{"formula": "Co4Pt5Ni", "sg": "P4/mmm", "case": "(110) surface, 3.8 Å film", "xc": "r²SCAN", "N(E) within ~0.2 eV of EF [states/eV per atom]": 0.908, "spin polarization P close to the Fermi level [%]": -65.31, "maximum local spin moment [μ_B]": 2.278}
{"formula": "TiTaIr2", "sg": "P4/mmm", "xc": "PET-OMat-S (machine-learned potential)", "V/N [Å³/atom]": 15.6}
{"formula": "MgAc2O4", "sg": "I4/mmm", "xc": "HSE", "CBM effective mass [mₑ]": 0.46}
{"formula": "Sr2Sb2O4BrCl", "sg": "Pm", "xc": "r²SCAN", "V/N [Å³/atom]": 22.0}